{"formula": "Mg2ZnGa", "sg": "P4/mmm", "xc": "r²SCAN", "Zn 3d PDOS at E_F (states/eV/Zn atom)": 0.008, "Ga 4s PDOS at E_F (states/eV/Ga atom)": 0.062, "Ga 4p PDOS at E_F (states/eV/Ga atom)": 0.58}
{"formula": "Mg2ZnSi", "sg": "Amm2", "xc": "r²SCAN", "DOS(E_F) [per eV per atom]": 0.25}
{"formula": "RhAl6Si2", "sg": "P-62m", "xc": "r²SCAN", "volume per atom [Å³ per atom]": 15.8}
{"formula": "Ba2CaF6", "sg": "Immm", "xc": "r2SCAN shifted to the HSE06 gap", "long-wavelength refractive index": 1.50, "electronic contribution to the dielectric constant": 2.25, "n(589 nm)": 1.51, "zero-frequency electronic birefringence Δn(0)": 0.005, "birefringence value (Δn) at λ = 589 nm": 0.005, "Abbe value": 93}